DFT results

(100) silicon substrate, originally bare with buckled dimers in a p(2×2) pattern, that has taken up 5.1 × 10¹⁴ F atoms cm⁻², recoil ejection of F from the surface, F recoil perpendicular to and away from the surface, outermost site, 1 F–Si surface bond, cell area 1.18 nm², 0 K by RPBE on r2SCAN geometries (remark: the same calculation in r2SCAN missed its lab check on differences between elements' cohesive energies) -> frozen-atom removal energy (to take neutral F far away with every atom frozen) 5.50 eV